DFT results

formula	symmetry	system	theory	V/N [Å^3/atom]
Co3Ga	Cmcm	non-spin-polarized	HISS	10.7
Ge4SeS3	Pm	Pm order with 50% unlike pairs	rev-vdW-DF2	24.1